Computed values

[B3LYP-D4/C-PCM with 12 explicit outer waters] [TaO(C7H4O3)(OH)2(H2O)]⁻ dissolved in water, octahedral, singlet, ligand bound by 1 carboxyl O and 1 phenolic O; ligand, in any protonation state: salicylate: total number of HBs accepted from the outer solvating waters = 5
[B3LYP-D4/C-PCM with 12 explicit outer waters] aqueous [TaO(C6H8N3O2)(OH)2], octahedral, singlet, ligand bound by 1 amine N, 1 carboxyl O and 1 ring N, protonated at ring N; ligand, in any protonation state: L-histidinate: total number of HBs accepted from the outer solvating waters = 5
[B3LYP-D4/C-PCM with 12 explicit outer waters] [MoO2(C7H4O3)(OH)(H2O)]⁻ dissolved in water, octahedral, singlet, ligand bound by 1 carboxyl O and 1 phenolic O; ligand, in any protonation state: salicylate: total number of HBs accepted from the outer solvating waters = 5